ZrAu6Al (space group P4/mmm, no. 123) by MACE-MPA-0 (machine-learned potential) => volume 18.1 Å³/atom
chromium dinitride (space group P6_3/mmc, no. 194) by r2SCAN meta-GGA => theoretical smallest direct gap 0.749 eV
TiMoCN (space group Pmm2) by DFT (PBEsol) => theoretical band gap 0.00 eV
ZnSiSb2 (space group I-42d, no. 122) by r2SCAN meta-GGA => density 5.094 g/cm³, mean distance to the nearest neighbour 2.605 Å, lattice constant a 6.064 Å, lattice constant c 11.95 Å, mean distance from the Sb site to its 4 nearest neighbours 2.613 Å
AgAlCl4 (space group I-4) by DFT (PBEsol) => mean electron mass 0.46 m_e
Cs2RbMg3H9 (space group R-3m) by r2SCAN+SOC => hole mass (harmonic mean over directions) 1.177 m_e, energy of mixing from CsMgH3 and RbMgH3 in the R-3m structure 0.676 meV/atom
Na2MgPbSe4 (space group I-4, no. 82), at 1 GPa by r2SCAN+rVV10 (remark: doubtful: it relaxed to a cell whose proportions differ from the given one's by over 8%) => volume 27.5 Å³/atom
V2MoAl (space group Ama2, no. 40) by r2SCAN meta-GGA (remark: doubtful) => phonon-limited resistivity at 300 K 162.6 μΩ cm
ordered Sc0.2In0.8N (space group I-4m2, no. 119) by DFT (PBEsol) (remark: without LO-TO splitting) => top optical phonon 610 cm-1
Ta2CrRu (space group P4/mmm) by BLYP (remark: without LO-TO splitting) => top optical phonon 273 cm-1
HfCdGa2 (space group P4/mmm, no. 123) by DFT (PBEsol) => energy of formation -0.31 eV/atom
NaLaHfO4 (space group P4/nmm) by HSE06 hybrid DFT => theoretical band gap 4.88 eV
AgSnF6 (space group P-1, no. 2), biaxially strained by -1.5% in the (001) plane by OFR2 => density of states within about 0.2 eV of the Fermi level 0.619 states/eV per atom
stannite copper zinc germanium sulfide, biaxially strained by -1% in the (001) plane by DFT-LDA => theoretical band gap 0.45 eV; vs measured: unstrained Cu2ZnGeS4 (stannite, I-42m): band gap = 2.25 eV (300 K, direct)
Na3PSe3S (space group R3m, no. 160) by r2SCAN meta-GGA => density 3.224 g/cm³, mean distance to the nearest neighbour 2.401 Å, lattice constant a 10.43 Å, lattice constant c 6.056 Å, mean distance from the Na site to its 4 nearest neighbours 2.977 Å
KAgSnCl6 (space group P312) by DFT-LDA => elastic constant C33 17.88 GPa, elastic constant C44 8.70 GPa, Poisson's ratio (Hill average) 0.390, longitudinal speed of sound in a polycrystal 2.892 km/s, transverse speed of sound in a polycrystal 1.230 km/s, elastic Debye temperature 138.0 K
Rh3Si (space group I4/mcm, no. 140) by PET-OMAD-S (machine-learned potential) => elastic constant C44 107.0 GPa, Poisson's ratio (Hill average) 0.312, longitudinal speed of sound in a polycrystal 6.135 km/s, transverse speed of sound in a polycrystal 3.204 km/s, elastic Debye temperature 452.6 K
Ti2NiAu (space group P4mm, no. 99), biaxially strained by +2.4% in the (100) plane by HSEsol => theoretical band gap 0.00 eV
β-BaZrP2O8 by DFT-LDA => energy of formation -3.14 eV/atom
KCN (space group Pnma) by DFT (PBEsol) (remark: doubtful: two programs disagree under PBEsol) => theoretical smallest direct gap 5.538 eV
Pb3MgSnTe5 (space group R3m) by DFT (PBEsol) => volume 31.5 Å³/atom
CaAuLi (space group Imm2, no. 44), at 3 GPa by r2SCAN+SOC => volume 20.4 Å³/atom
Ag2CuAl9 (space group P-3m1, no. 164) by PET-OMat-S (machine-learned potential) => volume 16.3 Å³/atom
Mg2HgZnSe4 (space group R3m, no. 160) by DFT (PBEsol) => bulk modulus 51 GPa
CrCo3 (space group Pm-3m) by r2SCAN meta-GGA => energy of formation 0.20 eV/atom
CaNi2Ga (space group R-3m, no. 166) by PET-OMat-S (machine-learned potential) => elastic constant C44 14.49 GPa, Poisson's ratio (Hill average) 0.306, longitudinal speed of sound in a polycrystal 4.461 km/s, transverse speed of sound in a polycrystal 2.359 km/s, elastic Debye temperature 299.3 K
Mo5S6Se4 (space group Cm) by r2SCAN+D3(BJ) => volume 19.0 Å³/atom
HfZn2Ge (space group P4/mmm, no. 123) by HSE06 hybrid DFT => bulk modulus 108 GPa
AgInGa2 (space group Pmm2, no. 25) by WC (remark: doubtful) => density of states within about 0.2 eV of the Fermi level 0.430 states/eV per atom, mean Fermi velocity 8.893 10⁵ m/s
ordered Mg0.8Zn0.2Se (space group R3m, no. 160), uniaxially strained by -1.5% along [1-100] by HSE06 hybrid DFT => mean transverse strain 0.490 %
KCuCl2 (space group I-42d, no. 122), biaxially strained by -0.75% in the (001) plane by DFT (PBEsol) => energy relative to the unstrained cell 0.414 meV/atom, mean in-plane stress, positive in tension -0.376 GPa
strontium aluminate (space group Fd-3m, no. 227) by MACE-MPA-0 (machine-learned potential) => energy of formation -2.91 eV/atom; vs measured: SrAl2O4 (P21): formation enthalpy = -2340.5 kJ/mol (298 K)